AgCl$_{6}$LaRb$_{2}$ (Fm-3m); DFT (PBEsol); volume: 31.2 Å³/atom
N$_{6}$Sr (P2$_{1}$/m), constrained to the BaN$_{6}$ lattice; SOGGA11-X; calculated band gap: 6.97 eV
Co$_{3}$IrNi$_{2}$ (P2/m); r2SCAN meta-GGA; mean distance from the Ir site to its 12 nearest neighbours: 2.554 Å
Ir$_{5}$NiSi$_{6}$ (C2/m); DFT (PBEsol); formation energy: -0.51 eV/atom
Al$_{4}$Ga$_{3}$InN$_{8}$ (R3m); DFT (PBEsol); volume: 11.4 Å³/atom
Ni$_{2}$Pt$_{5}$ (I4/mmm), uniaxial [110] strain of +1%; PBEsol+DMFT; largest lasting moment of a d shell in the paramagnet: 0.347 μB; largest instantaneous moment of a d shell: 1.042 μB; mass enhancement of the quasiparticles: 1.415
AsIn$_{3}$Sb$_{2}$ (Cm), uniaxial [010] strain of -0.8%; HSE06 hybrid DFT; density of states within about 0.2 eV of the Fermi level: 0.340 states/eV per atom
FeIn$_{4}$ (Im-3m); optB86b-vdW; calculated band gap: 0.00 eV
CuPt$_{5}$ (Cmmm); DFT (PBEsol); volume: 14.5 Å³/atom
Ac2HfN2O2 (I4/mmm); SevenNet-0 (machine-learned potential); volume: 16.8 Å³/atom
BaH$_{5}$RhSr (Imm2), uniaxial [100] strain of +2.4%; MS2; electron effective mass: 0.73 m_e
As$_{3}$Ga$_{8}$P$_{4}$Sb (P3m1); MACE-MPA-0 (machine-learned potential); elastic constant C44: 31.57 GPa; Poisson's ratio (Hill average): 0.284; Vickers hardness (empirical estimate): 5.349 GPa; longitudinal speed of sound in a polycrystal: 5.029 km/s; transverse speed of sound in a polycrystal: 2.764 km/s; elastic Debye temperature: 322.5 K
Ca2NCl (R-3m); HSE06@PBE; calculated smallest direct gap: 3.676 eV
H$_{6}$Rb$_{2}$Si (Fm-3m), under biaxial strain of -3% in the (111) plane; HSE06 hybrid DFT; calculated band gap: 3.22 eV
paramelaconite (Cu$_{4}$O$_{3}$), under biaxial strain of -2.4% in the (110) plane; HISS; magnetic moment: 0.29 μB/atom
Ir$_{3}$Mo (Cmcm); DFT (PBEsol); formation energy: -0.35 eV/atom